According to HSE06 hybrid DFT, a phosphorus atom occupying an oxygen site in amorphous silicon-nitrogen-oxygen (40 at.% Si, 40 at.% N and 20 at.% O) (mean over sites) (remark: this method failed its lab check in oxides; a learned potential made the glass) has a transition level ε(+/0) measured from the VBM of 1.67 eV, a transition level ε(+/0) measured down from the CBM of 3.02 eV, a transition level ε(0/−) measured from the VBM of 2.08 eV, a transition level ε(0/−) measured down from the CBM of 2.60 eV, a transition level ε(+/−) measured from the VBM of 1.88 eV and a transition level ε(+/−) measured down from the CBM of 2.81 eV.